First-principles data

1. amorphous InGaZnO4 (cooled at 3 K/ps), Ga atom (bonded to 4 O; 2.32 Å from the defect) at interstitial H (charge +1; as a hydroxyl; nearest metals Ga at 2.3 Å, Zn at 2.4 Å, Zn at 2.5 Å, Ga at 2.6 Å and Zn at 3.2 Å): r2SCAN meta-GGA (remark: not checked against measurements; a learned potential made the glass; without the cell's charged background, about 0.2 eV higher per unit of positive charge; with the core hole its sign may differ) initial-state Ga 1s binding-energy shift (relative to its element's mean in the defect-free film) -0.30 eV, initial-state Ga 1s binding-energy shift (relative to the same atom without the defect) -0.04 eV